First-principles data

P-site-doped InP (F-43m) with 6.1×10²⁰ C atoms per cm³ (3.12% of that sublattice), without spin-orbit coupling, r2SCAN+rVV10 cell size and shape kept as before doping, periodically spaced neutral dopants
functional: TASK on r2SCAN geometries
remark: the same calculation in HSE06 missed its lab check
calculated doping-induced band gap change between the host-like band edges: -0.158 eV

clean Cu(111), reaction CoCp2 → Co(C5H5)* + C5H5* (CoCp2 = bis(cyclopentadienyl)cobalt) at a full inhibitor layer of aniline (bound by aniline → C6H6N* + ½ H2; 5.4 per nm²), less one molecule per cell,, in-plane cell area 1.48 nm², pressure of the gas 10 Pa
functional: transition-state theory on optB88-vdW//r2SCAN+rVV10
remark: not checked against measurements; a surface atom is drawn up, over an unknown barrier; from a constrained structure, not a true saddle; with estimated vibrations
log10 of the first-order rate constant for reaction of the adsorbed species, in s⁻¹, at 250 °C: -25.1

zinc-blende SiGe (F-43m), Si-site vacancy adjacent to substitutional P on the Ge site, an ordered alloy, charge -2, spin 1/2, about Cs symmetry, nucleus: P with 3 Si at 2.30 Å, part of the defect, 3.66 Å from the atom with the most spin
functional: r2SCAN on HSE06 geometries
N↑ − N↓ in the atom's Voronoi cell: 0.006 electrons

aqueous Si–N hydrolysis of the Si(OH)3-NH2 cluster model of SiN_x with water as the attacking species, alternative associative route rather than the lowest found, in neat water with 3 additional explicit waters
functional: DLPNO-CCSD(T)/CBS//B3LYP-D4 plus ωB97M-V/SMD solvation
remark: this method missed its lab check; ωB97M-V's Si-N barriers are far below those from measured etch rates
ΔG‡(25 °C, largest rise from reactants or any earlier minimum): 66.2 kJ/mol